WC gives the (100) facet of CaGa<sub>2</sub>Al<sub>2</sub> intermetallic (space group #129) (8.6-Å-thick slab) (remark: doubtful: it includes the strain energy of another functional's geometry) a specific surface energy of 0.8 J/m^2.
SevenNet-l3i5 (machine-learned potential) predicts that the (100) facet of VFePt<sub>2</sub> intermetallic (space group #59) (4.3-Å-thick slab) has a specific surface energy of 1.6 J/m^2.